Within DFT-r2SCAN, H_i in SnGa2BeP4 (I-4, #82) is found to have a binding energy (BE) of one additional H atom of -1.74 eV, a relaxation volume Ω_rel of an interstitial hydrogen atom of 5.7 Å3 and a ΔM_tot of the cell on adding one H atom of 1 μ_B. Within DFT-r2SCAN, H_i in HfScLaSrO6 (Pc, #7) is found to have a binding energy (BE) of one additional H atom of -2.72 eV, a relaxation volume Ω_rel of an interstitial hydrogen atom of 3.3 Å3 and a ΔM_tot of the cell on adding one H atom of 1 μ_B.